- VMoCr2N4 (space group P3m1), ordered P3m1 structure with 4% unlike-atom pairs: WC (remark: doubtful: it includes the strain energy of another functional's geometry) E_f -1.05 eV atom⁻¹
- SnNaTe2 (space group I4/mcm): vdW-DF-cx E_f -0.50 eV atom⁻¹
- CuCaO2 (space group Cmmm): vdW-DF-cx E_f -2.03 eV atom⁻¹
- HfNbZr2Ti4As4 (space group Amm2): DFT (PBEsol) E_f -0.95 eV atom⁻¹
- Cu4PbCaO6 (space group Pmm2): GAM (remark: doubtful: it includes the strain energy of another functional's geometry) E_f -0.75 eV atom⁻¹
- Sn3TiS8 (space group R-3m): DFT (PBEsol) E_f -0.62 eV atom⁻¹
- AlAgTi (space group P63/mmc): DFT-LDA E_f -0.24 eV atom⁻¹
- Na2MgHgF6 (space group R3), R3 order with 46% unlike pairs: DFT (PBEsol) E_f -2.56 eV atom⁻¹